Simulation summary

Sr2HoMoO6 in P21/c
functional: r²SCAN+U
valence band edge splitting ΔE<sub>v</sub> between spin channels: 1.82 eV
opposite-spin conduction band edge above the CBM: 0.51 eV

Ca2Cr(PO4)2·2H2O in P-1
functional: r²SCAN+U
valence band edge splitting ΔE<sub>v</sub> between spin channels: 2.55 eV
opposite-spin conduction band edge above the CBM: 0.85 eV

C<sub>12</sub>H<sub>12</sub>Br<sub>4</sub>CuN<sub>2</sub> in P-1
functional: r²SCAN+rVV10
valence band edge splitting ΔE<sub>v</sub> between spin channels: 0.64 eV
opposite-spin conduction band edge above the CBM: 1.39 eV

LiEu<sub>2</sub>(CN<sub>2</sub>)I<sub>3</sub> in Fd-3m
functional: r2SCAN meta-GGA
valence band edge splitting ΔE<sub>v</sub> between spin channels: 2.80 eV
opposite-spin conduction band edge above the CBM: 0.54 eV

Ba2VSe3F2 in Pnma
functional: r2SCAN meta-GGA
valence band edge splitting ΔE<sub>v</sub> between spin channels: 0.84 eV
opposite-spin conduction band edge above the CBM: 0.76 eV

K4Cr2O7 in C2
functional: r²SCAN+U
valence band edge splitting ΔE<sub>v</sub> between spin channels: 2.23 eV
opposite-spin conduction band edge above the CBM: 0.81 eV

LiNp<sub>2</sub>I<sub>8</sub> in P-1
functional: r²SCAN+rVV10
valence band edge splitting ΔE<sub>v</sub> between spin channels: 0.68 eV
opposite-spin conduction band edge above the CBM: 1.88 eV

Hg<sub>3</sub>VO<sub>2</sub>F<sub>6</sub> in C2/m
functional: r²SCAN+U+rVV10
valence band edge splitting ΔE<sub>v</sub> between spin channels: 1.06 eV
opposite-spin conduction band edge above the CBM: 0.03 eV